First-principles data

Si, H at an interstitial site, charge 0, spin 1/2, about D3d symmetry, nucleus: Si with 4 Si at 2.35 to 2.36 Å, 4.46 Å from the atom with the most spin, mean of 6 alike by r2SCAN on HSE06 geometries (remark: this charge is never the stable one; probably depends on the cell's size; the isotropic part lacks core polarization) → ²⁹Si isotropic hyperfine coupling constant -8.68 MHz, anisotropic HF interaction constant b for ²⁹Si (defined by A∥ = a + 2b) -0.32 MHz